DFT results

Compound	Case	Theory	R(Ga-Ga) in the transition-state geometry, new bond [Å]	TS distance between the Cl and As atoms that become bonded [Å]	Transition-state interatomic distance of the Ga–Cl bond broken in the reaction [Å]	Lower bound on the magnitude of the imaginary frequency at the transition state [cm-1]
clean GaAs(110)	reaction GaCl3(g) → GaCl2* + Cl* (dissociative adsorption; GaCl2 goes to the Ga atom and Cl to the As atom) at two top atoms that face each other across a trough (bare Ga and bare As), 1.35 nm² cell	r2SCAN+rVV10	2.58	2.50	2.58	149